Calculated properties

Crystal & Space group & System & Theory & Remark & Result \\
\hline
Mg2Ga2SeS4 & P-3m1 & (0001) surface & r2SCAN+rVV10 & - & specific surface energy 0.13 J/m^2 \\
Na4 O4 Si1 & P1̄, #2 & (101̄) face & DFT-r2SCAN & - & specific surface energy 0.61 J/m^2 \\
SrCr₂O₄ (strontium chromium oxide) & Pmmn, #59 & - & DFT-r2SCAN & - & net spin moment 0.00 μ_B/atom \\
YFe5B2 & P4/mmm & - & DFT-r2SCAN & the magnetic order is undecided & maximum local magnetic moment 2.57 Bohr magnetons; magnetisation μ_0M 0.30 T; magnitude of the spin polarization at the Fermi level 12 %; energy advantage of parallel spin alignment over the best alternative arrangement -3 meV per magnetic atom \\
β-TaON & - & - & r2SCAN+rVV10 with independent particles and HSE06's gap, at 589 nm & - & Δn at 589 nm (for hν < direct E_g) 0.247; real part of the refractive index at 589 nm (provided the direct gap exceeds the photon energy) 2.81 \\
Ge1 O3 Ti1 & R3̄, #148 & (0001) face & r2SCAN+rVV10 & - & valence band maximum below the vacuum level 5.64 eV \\
CdIn₂SnP₄ (cadmium indium tin phosphide) & I4̄2m, #121 & temperature: 300 & r2SCAN+rVV10 & - & c-axis κ_lat at 300 K from first-principles Boltzmann transport (r²SCAN) 25.98 W m⁻¹ K⁻¹ \\
NiSnO₃ (nickel tin oxide) & R3̄, #148 & - & DFT-r2SCAN & - & maximum local magnetic moment 1.66 Bohr magnetons; magnetisation μ_0M 0.00 T; energy advantage of parallel spin alignment over the best alternative arrangement -4 meV per magnetic atom \\